Simulation summary

At the RPBE//rev-vdW-DF2 level, the reaction Ru(C2H5)Cp(CO)* → Ru(C2H5)(CO)* + (Cp)* on Ru(10-11) (remark: this method puts whole depositions too far uphill; a bond is so stretched that an adsorbate may be little more than its pieces) shows a reaction energy at infinite separation of the adsorbed species of -0.26 eV.
According to PBEsol + transition-state theory with r²SCAN vibrations, the Al adatom on Al-terminated L12 Al3Sc(110) (ideal cut, lowest-energy termination) (remark: the same calculation in r2SCAN missed its lab check on pure metals' adatoms) has a log10 D<sub>defect</sub> (cm²/s) at 300 °C, ∥ [001] of -9.2, a log10 of the surface diffusion coefficient for mass transport times layer thickness, δD_s in cm³/s, at 100 °C along [001] for the stoichiometric crystal of -24.1, a log10 of the surface diffusion coefficient for mass transport times layer thickness, δD_s in cm³/s, at 300 °C along [001] for the stoichiometric crystal of -18.8 and a log10 of the surface diffusion coefficient for mass transport times layer thickness, δD_s in cm³/s, at 400 °C along [001] for the stoichiometric crystal of -17.4.
At the GGA-PBEsol level, a single Au atom adsorbed on monolayer MoS<sub>2</sub> (remark: the same calculation in r2SCAN+rVV10 missed its lab check on barriers) shows a surface migration energy by the hopping mechanism, easiest direction of 0.025 eV.
According to r²SCAN+rVV10//rev-vdW-DF2, the reaction CH3C(CH)OH* → CH3C(CH)O* + H* on Si-terminated MnP-type RhSi(011) (axes b < a < c) (remark: the same calculation in rev-vdW-DF2 missed its lab check) has a transition-state energy relative to the adsorbed reactant of 0.46 eV.
At the HSE level, a complex of copper in an interstitial position and carbon incorporated on the oxygen sublattice (Cu<sub>i</sub>–C<sub>O</sub>) in α-quartz silicon(IV) oxide in P3<sub>2</sub>21, #154 (charge 0, spin 1/2, about C1 symmetry, nucleus: O with 2 Si at 1.61 to 1.63 Å, 3.71 Å from the atom with the most spin) shows an integrated p spin density inside the atomic PAW sphere of 0.003 electrons.
At the vdW-DF2 level, aniline adsorbed on bare NiAl(110) (coverage 1.08 per nm², intact) shows a shortest N-Al bond length between adsorbate and surface of 2.28 Å.
At the rev-vdW-DF2 level, CHC adsorbed on Hf/N-terminated HfN(100) (remark: the program warned about an electronic state) shows a minimum adsorbate–surface C–Hf distance of 2.23 Å, a d_C–C of the adsorbed species of 1.29 Å and a length of the C–H bond in the adsorbed state of 1.09 Å.
At the r²SCAN+rVV10 level, the reaction Si2Cl6 → Si(SiCl3)Cl2* + Cl* on bare Cu(111) (0.88 nm² cell) (remark: not checked against measurements) shows a reaction energy with the products still adsorbed and the surface annealed, referenced to the separated reactants of -2.04 eV.
According to r²SCAN-D4//ωB97X-D3(BJ), the gas-phase electron-impact dissociative ionization CHF<sub>2</sub>CF<sub>2</sub>CH<sub>2</sub>F + e⁻ → CHF<sub>2</sub>CF<sub>2</sub>CH<sub>2</sub>⁺ (rearranged) + F + 2e⁻ (parent molecule: 1,1,2,2,3-pentafluoropropane) has an E<sub>th</sub> (thermochemical, 0 K) of 12.44 eV.
At the r²SCAN+rVV10 level, rocksalt-structured GaN with 16.7% of its cation sites taken by Zn and 16.7% by Zr (stress-free, one quasi-random Ga32Zn8Zr8N48 cell) (remark: this method missed its lab check) shows a ΔE vs. wurtzite (B4) of 523.9 meV per formula unit.
According to r²SCAN molecular dynamics, the recoil ejection of W from the surface of tungsten (110) (clean starting surface, added hydrogen coverage 14.2 nm⁻²) (kick along the outward normal to the W atom, which has 10 W-W and 3 W-H bonds to the surface and lies 1.10 Å below the highest atom, 0.85 nm² cell at 0 K, one trajectory after a recoil of 11.39 eV) has an E<sub>⊥</sub>(W) at t = 170.9 fs of 0.96 eV, an E<sub>⊥</sub>(W) at t = 227.29 fs of 0.59 eV and an E<sub>⊥</sub>(W) at t = 296.69 fs of 0.43 eV.
According to transition-state theory on optB88-vdW//r²SCAN+rVV10 (no better than guessing on published processes), the initial uptake of tricarbonyl(trimethylenemethane)ruthenium after the inhibitor butanal (100 Pa; a full layer wherever it stays) on bare Ru(0001) surface versus a methylated amorphous SiO<sub>2</sub> surface used to model SiOCH, with 2.8 Si-CH<sub>3</sub> and 1.4 OH per nm² (precursor at 10 Pa) (remark: r2SCAN+rVV10 missed its lab check on sticking probabilities; first steps on ideal surfaces, not a film's selectivity; one patch of a glass that a learned potential made; the limits are for a further step that takes 1 s or no time; the slab may have a lower form; this approach missed its lab check on selectivity; uptake on Ru(0001) may be too high; uptake on SiOCH may be too low) has a lower bound on the base-10 logarithm of the uptake rate on Ru(0001) relative to SiOCH at 250 °C of -1.1, a lower bound on the base-10 logarithm of the uptake rate on Ru(0001) relative to SiOCH at 350 °C of -1.0, an upper estimate of log10 of the uptake rate on Ru(0001) relative to SiOCH at 250 °C of 0.5 and an upper estimate of log10 of the uptake rate on Ru(0001) relative to SiOCH at 350 °C of 2.5.
At the harmonic transition-state theory on optB88-vdW//rev-vdW-DF2 level, hydrogenation of the surface acac ligand to Hacac* by H<sub>2</sub>O<sub>2</sub>*, leaving OOH*, on Rh(111) (Hacac: acetylacetone (enol), acac: acetylacetonate) (remark: the same calculation in rev-vdW-DF2 missed its lab check on barriers; a bond is so stretched that an adsorbate may be little more than its pieces; the path may rise further; only an estimate, as no saddle converged) shows a lg(k<sub>rev</sub>/s⁻¹) at 300 °C, site-normalised, unit coverages of 11.6.
At the rev-vdW-DF2 level, SiI<sub>3</sub>OC(CH<sub>3</sub>)(CHC(CH<sub>3</sub>)(O)) adsorbate on the Ni/Si-terminated (111) surface of NiSi (remark: this method missed its lab check; a lower, chelated state may have been missed) shows an adsorption energy ΔE<sub>ads</sub> (exothermic negative) of -2.38 eV and a ΔE<sub>f</sub> (references: CH<sub>4</sub>(g), H<sub>2</sub>O(g), SiH<sub>4</sub>(g), HI(g), H<sub>2</sub>(g)) of 0.53 eV.
According to DD-PBE0 on r²SCAN+rVV10 geometries, a superlattice of alternating (001) layers of anatase TiO<sub>2</sub> and ZrO<sub>2</sub> (2 and 2 cation planes in turn, stress-free, space group P21/m) (remark: not checked against measurements) has a calculated band gap of 4.39 eV.
At the r²SCAN ΔSCF level, an O atom (of a hydroxyl; neighbours Zn at 2.12 Å (which has 4 O), In at 2.22 Å (6 O), In at 2.23 Å (5 O); H at 0.975 Å; 0.97 Å from the defect) at interstitial H (charge +1; as a hydroxyl; nearest metals In at 2.5 Å, Zn at 2.6 Å, In at 2.8 Å, In at 2.8 Å and Zn at 2.8 Å) in amorphous mixed oxide of indium, gallium and zinc in the atomic proportions 3:1:1 (remark: a learned potential made the glass; includes a lasting rearrangement of the glass; without the cell's charged background, about 0.2 eV higher per unit of positive charge) shows an O 1s chemical shift in binding energy, referenced to the average of all O sites in the defect-free film of 1.65 eV.